DFT results

We ran r²SCAN+rVV10 on La2NiSi (Amm2) and found that its volume is 23.8 Å3/atom.
When β-niobium subnitride is calculated with GGA-PBEsol, the volume is 13.2 Å3/atom.